{"formula": "the gas-phase ion-pair formation e⁻ + FeO(OH) → Fe(OH)⁺ + O⁻ + e⁻", "xc": "ωB97M-V//ωB97X-D3(BJ)", "remark": "not checked against measurements; unsure, as CCSD(T) disagrees; a ground state's spin is unsure", "thermochemical threshold at 0 K [eV]": 10.32}
{"formula": "gaseous BiI", "case": "name: bismuth monoiodide", "xc": "CCSD(T)//ωB97X-D3(BJ)", "remark": "not checked against measurements; a ground state's spin is unsure; probably a little low, as the bonds to iodine come out too short", "vertical detachment energy of the anion [eV]": 1.70}
{"formula": "reaction Cu(CH3)* + H* → Cu* + CH4* on Al-terminated θ-CuAl2(001)", "xc": "harmonic transition-state theory on optB88-vdW//rev-vdW-DF2", "remark": "the same calculation in rev-vdW-DF2 missed its lab check on barriers; the surface itself rearranges; the saddle is only one stage's, and another may be higher; DFT didn't follow the whole path", "log10 of the reverse rate constant in s⁻¹ at 300 °C, per site at unit coverages": 1.8}
{"formula": "N_O in a-InGaZnO4 (cooling rate 270 K/ps)", "case": "O site with bonds of 1.87 Å to Ga, 2.03 and 2.05 Å to Zn and 2.26 Å to In before substitution", "xc": "r²SCAN", "remark": "a learned potential made the glass; not checked against measurements, and a related check on crystals missed; one site in one model", "incorporation energy of ½N2 into the O vacancy (initial charge 0, final charge -1, Fermi energy at the CBM, negative if exothermic) [eV]": -0.51, "incorporation energy of ½N2 into the O vacancy (initial charge +2, final charge -1, Fermi energy at the CBM, negative if exothermic) [eV]": 0.52}
{"formula": "free-standing (101) slab of tetragonal (P42/nmc) HfO2 with 5 cation layers", "case": "hkl in the 3.6 × 3.6 × 5.2 Å cell setting, 1 HCl/45 Å² adsorbed on each face", "xc": "one-shot HSE06 on r2SCAN+rVV10 orbitals and geometries", "remark": "not checked against measurements; sensitive to the arrangement of H", "change in ionization potential relative to the bare film (from the bulk VBM, averaged over both surfaces) [eV]": 0.46}
{"formula": "gas-phase reaction POCl3 + H2O → POCl2(OH) + HCl", "xc": "transition-state theory on CCSD(T)//PBE0-D3(BJ)", "remark": "not checked against measurements; the barrier from the reactants' complex may be much higher", "base-10 logarithm of the per-molecule reaction rate in s⁻¹ at 200 °C and p(co-reactant) = 100 Pa": -15.5, "base-10 logarithm of the per-molecule reaction rate in s⁻¹ at 300 °C and p(co-reactant) = 100 Pa": -12.4, "base-10 logarithm of the per-molecule reaction rate in s⁻¹ at 400 °C and p(co-reactant) = 100 Pa": -10.1}
{"formula": "periclase (magnesium oxide)", "xc": "r2SCAN + Boltzmann transport (3- and 4-phonon and isotope scattering)", "remark": "not checked against measurements", "lattice thermal conductivity κ_L at room temperature for a boundary mean free path of 20 nm [W/(m K)]": 19.7, "lattice thermal conductivity κ_L at room temperature for a boundary mean free path of 100 nm [W/(m K)]": 32.9, "lattice thermal conductivity κ_L at room temperature for a boundary mean free path of 1000 nm [W/(m K)]": 45.0}
{"formula": "clean W(110)", "case": "reaction C6H6N* + H2O → aniline + OH* at a full inhibitor layer of aniline (bound by aniline → C6H6N* + ½ H2; 2.0 per nm²), lateral cell area 1.48 nm², under 10 Pa of gas", "xc": "transition-state theory on r2SCAN+rVV10", "remark": "this method missed its lab check on layers' densities and losses; a higher saddle may lie on the way; the saddle covers only part of the step; the top comes before the co-reactant splits", "log10 of the reverse rate constant in s⁻¹ at 250 °C": 6.3, "log10 of the reaction probability at 250 °C": -14.8}